## NbN (#225), in tension along [221], other stresses relaxed
r2SCAN results
remark: in r2SCAN the structure is unstable, or nearly so, even before it's strained
distance between the Nb-N neighbours that the load stretches most (at 8.1% tensile strain): 2.238 Å
distance between the Nb-N neighbours that the load stretches most (at 8.8% tensile strain): 2.241 Å
distance between the Nb-N neighbours that the load stretches most (at 10% tensile strain): 2.249 Å